First-principles data

## YCu2GeSi (space group I4mm)
DFT-PBEsol results
crystal density: 6.671 g/cc
⟨d_NN⟩: 2.491 Å
unit-cell edge length a: 3.966 Å
unit-cell edge length c: 10.02 Å
⟨d_NN⟩ (Cu site, 4-fold coordination): 2.379 Å

## Li3N (space group Pm-3m), +1% uniaxial strain along [001]
DFT (r2SCAN) results
crystal density: 0.991 g/cc
⟨d_NN⟩: 1.938 Å
min. N–1NN distance: 1.933 Å
distance from nitrogen to the furthest atom in its first coordination sphere: 1.952 Å
average strain perpendicular to the loading direction: 0.021 %
experiment: unstrained Li3N (P6/mmm): density = 1.27 g/cm³

## rhombohedral PbHg2ZnTe4 (space group R3m)
DFT (r2SCAN) results
crystal density: 6.758 g/cc
⟨d_NN⟩: 2.812 Å
unit-cell edge length a: 4.570 Å
unit-cell edge length c: 48.27 Å
⟨d_NN⟩ (Pb site, 4-fold coordination): 3.157 Å

## orthorhombic SiTe2 (space group Ibam), external pressure of 6 GPa
r2SCAN+D3(BJ) results
crystal density: 5.885 g/cc
⟨d_NN⟩: 2.512 Å
⟨d_NN⟩ (Te site, 2-fold coordination): 2.512 Å
experiment: SiTe2 (CdI2 type, P-3m1) at ambient pressure: density = 4.39 g/cm³ (pycnometry)

## GaAl3Sb4 (space group Cm)
DFT (r2SCAN) results
crystal density: 4.502 g/cc
⟨d_NN⟩: 2.668 Å
unit-cell edge length a: 16.20 Å
unit-cell edge length b: 4.354 Å
unit-cell edge length c: 7.531 Å
conventional-cell β: 117.7 deg

## TaPdGe (space group P-6m2)
DFT (r2SCAN) results
crystal density: 12.72 g/cc
⟨d_NN⟩: 2.629 Å
unit-cell edge length a: 4.328 Å
unit-cell edge length c: 2.896 Å
⟨d_NN⟩ (Ta site, 14-fold coordination): 2.889 Å

## elpasolite K2NaInF6
hybrid DFT (HSE06) results
crystal density: 3.416 g/cc
⟨d_NN⟩: 2.283 Å
unit-cell edge length a: 8.625 Å
mean interatomic distance between potassium and its 12 nearest neighbouring atoms: 3.051 Å

## Ga4Al2Sb3P3 (space group P3m1)
DFT (r2SCAN) results
crystal density: 4.445 g/cc
⟨d_NN⟩: 2.460 Å
unit-cell edge length a: 4.094 Å
unit-cell edge length c: 20.36 Å
⟨d_NN⟩ (Sb site, 4-fold coordination): 2.602 Å

## orthorhombic Lu4Se3S3 (space group Pmc21)
hybrid DFT (HSE06) results
crystal density: 7.737 g/cc
⟨d_NN⟩: 2.740 Å
unit-cell edge length a: 3.857 Å
unit-cell edge length b: 15.78 Å
unit-cell edge length c: 7.286 Å
average Lu-site bond length (first coordination sphere): 2.871 Å

## tetragonal Fe2AlGaGe2 (space group P4mm)
DFT (r2SCAN) results
crystal density: 6.933 g/cc
⟨d_NN⟩: 2.442 Å
mean interatomic distance between aluminum and its 10 nearest neighbouring atoms: 2.645 Å
mean interatomic distance between gallium and its 10 nearest neighbouring atoms: 2.658 Å

## rhombohedral Cr4Te5Se3 (space group R3)
DFT (r2SCAN) results
crystal density: 6.498 g/cc
⟨d_NN⟩: 2.632 Å
unit-cell edge length a: 9.355 Å
unit-cell edge length c: 10.96 Å
mean interatomic distance between selenium and its 4 nearest neighbouring atoms: 2.699 Å
mean interatomic distance between tellurium and its 4 nearest neighbouring atoms: 2.795 Å

## Hf2Ti2P (space group P-3m1)
DFT (r2SCAN) results
crystal density: 8.379 g/cc
⟨d_NN⟩: 2.667 Å
unit-cell edge length a: 3.327 Å
⟨d_NN⟩ (P site, 6-fold coordination): 2.551 Å

## monoclinic MgZnSi2P4 (space group Cm)
hybrid DFT (HSE06) results
crystal density: 2.792 g/cc
⟨d_NN⟩: 2.276 Å
unit-cell edge length a: 12.63 Å
unit-cell edge length b: 3.762 Å
unit-cell edge length c: 6.830 Å
conventional-cell β: 98.63 deg

## cubic CrMn2Ga (space group Fm-3m), ε_biax = +1.2% in the (001) plane
DFT (r2SCAN) results
remark: doubtful: the run may have ended in a false, metastable or unconverged electronic or spin state
crystal density: 6.255 g/cc
⟨d_NN⟩: 2.713 Å
min. Ga–1NN distance: 2.713 Å
distance from gallium to the furthest atom in its first coordination sphere: 2.713 Å
lattice strain Δd/d_0 of the (001) planes: 1.597 %

## rhombohedral LaPtNiSn (space group R3m)
DFT (r2SCAN) results
crystal density: 9.851 g/cc
⟨d_NN⟩: 2.693 Å
unit-cell edge length a: 4.490 Å
unit-cell edge length c: 14.81 Å
⟨d_NN⟩ (Sn site, 6-fold coordination): 2.656 Å

## rhombohedral HgGeO3 (space group R-3c)
DFT (r2SCAN) results
crystal density: 9.936 g/cc
⟨d_NN⟩: 1.994 Å
unit-cell edge length a: 5.315 Å
unit-cell edge length c: 13.17 Å
⟨d_NN⟩ (Hg site, 3-fold coordination): 2.243 Å